- Ta$_{4}$NbMn in P4/mmm: r2SCAN meta-GGA ΔE$_{f}$ 0.00 eV/atom
- Ac$_{5}$Sn$_{2}$O$_{12}$ in C2/m: HSE06 hybrid DFT computed bandgap E$_{g}$ for a single spin orientation 4.65 eV
- CoRu$_{2}$B$_{2}$ in P4/mbm: r2SCAN meta-GGA worst-axis resistivity scaling figure of merit ρ$_{0}$ × λ 18.6 ×10⁻¹⁶ Ω m²
- Ba$_{2}$PtSi in P2$_{1}$/m: r2SCAN meta-GGA small-sphere absorption in water over the 400–700 nm range 18 μm²/μm³, small-sphere absorption in water over the 700–1350 nm range 6.3 μm²/μm³